Calculated properties

C₂₆H₂₆Br₂N₂Te₃ (P1̄); r2SCAN+D3(BJ) (remark: doubtful); hole mass (harmonic mean over directions): 3.903 m_e